Calculated properties

PBEsol+DMFT predicts that the tungsten chromium boride W₃CrB₄ (space group Imm2) (-1.5% strain applied along the [100] axis) has a max. long-lived d moment (PM state) of 0.446 Bohr magnetons, an instantaneous d-shell moment (maximum over sites) of 1.948 Bohr magnetons and a mass enhancement m*/m of 1.210.

r2SCAN meta-GGA predicts that GaB4As3PSb (space group P1) (-1% biaxial strain in the (100) plane) has a hole effective mass mh* harmonically averaged over directions of 0.217 m0, an elastic strain energy of 2.912 meV atom⁻¹ and a mean in-plane stress σ∥ (positive = tensile) of -2.978 GPa.

HSE06 hybrid DFT gives the strontium iridium oxide Sr₆IrO (space group P3̄1m) (ε = +1.6% along [0001], all other strain components zero) a mean density of states in a window of roughly ±0.2 eV centred on EF of 0.570 states/eV per atom, an elastic strain energy of 2.049 meV atom⁻¹ and a tension-positive uniaxial stress of 0.959 GPa.

PET-OMat-S (machine-learned potential) gives Mg₃Hg₂S₄Te (space group Imm2) a lowest zone-center optical phonon frequency (negative if imaginary) of 22.15 1/cm.

RPA@r2SCAN predicts that TaNbCo4Mo2 (space group P-4m2) has a formation energy of 0.18 eV atom⁻¹.

EAM (force field) predicts that intermetallic Fe₆PtNi₂ (space group P3̄m1) (remark: without LO-TO splitting) has an ω_max(Γ) of 279 1/cm.

r2SCAN-L predicts that the calcium iron carbide CaFe₂C₂ (space group I4/mmm) (at 4 GPa) has a mean atomic volume of 11.4 A^3/atom.

GGA-PBEsol gives AlB₂N₂Sb (space group P3m1) a formation energy of -0.03 eV atom⁻¹.

AM05 predicts that intermetallic V₅Ni (space group P6₃/mmc) ([11̄00]–[0001] shear strain: +1.8%) has a calculated VBM–CBM gap of 0.00 eV.

optB88-vdW predicts that intermetallic NbRu₃ (space group I4/mmm) (-1.2% strain applied along the [001] axis) has a mean density of states in a window of roughly ±0.2 eV centred on EF of 1.112 states/eV per atom, an average Fermi velocity of 4.285 10⁵ m/s, an elastic strain energy of 1.980 meV atom⁻¹ and a tension-positive uniaxial stress of -2.997 GPa.

rVV10 gives C₆H₄ClNO (space group P2₁) a mean atomic volume of 11.4 A^3/atom.

mBEEF gives Pt2Cu3 (space group I4/mmm) a formation energy of -0.14 eV atom⁻¹.